compound  system  method  remark  result
freestanding (001)-oriented monoclinic Hf0.5Zr0.5O2 (P21/c) thin film with a thickness of 6 cation layers  Hf and Zr on alternating planes, each surface covered with 2 NH3 per 27 Å² cell  r2SCAN+rVV10  the same calculation in HSE06 missed its lab check; sensitive to the arrangement of H; the k-mesh can miss a band edge  ionization energy (IE) from the bulk VBM to the higher of the two faces' vacuum levels 4.69 eV; ionisation potential from the bulk valence band maximum at the lower-vacuum-level face 4.51 eV
a free-standing (001) film of 6 cation layers cut from polar orthorhombic (Pca21) HfO2  polar axis c, at +1.5% biaxial strain, with 1 × (OH⁻ added on the positive face and H⁺ added on the negative face) per 27 Å² cell  one-shot HSE06 on r2SCAN+rVV10 orbitals and geometries  not checked against measurements; sensitive to the arrangement of H; the k-mesh can miss a band edge  ionisation potential at the positive polar surface 7.45 eV; VBM depth below the vacuum level of the negative polar face 7.16 eV; electron affinity χ of the positively poled surface 2.29 eV; electron affinity (negative polarization face) 2.00 eV; calculated energy band gap (counting any surface states) 5.15 eV